Computed values

a-HfO<sub>2</sub>/a-Al<sub>2</sub>O<sub>3</sub> interface with a nearby oxygen vacancy (5.2 Å into the amorphous HfO2 from interface 2, at a site bonded to 4 Hf) was studied in HSE06 hybrid DFT (remark: one site in one model; shallow levels aren't counted; a lower structure may be missing), where its stable charge state at the VBM of amorphous HfO<sub>2</sub> equals 2 e and its thermodynamically stable charge state for E<sub>F</sub> at the a-HfO<sub>2</sub> CBM equals -2 e.